When neutral antisite gold on the arsenic sublattice in SrAu4As2 (P4_2/mnm, #136) (cell size N_atoms = 28) is calculated with DFT (r2SCAN), the average nearest-neighbor outward relaxation at the defect site is 0.057 Å and the maximum atomic displacement in the host lattice is 0.330 Å.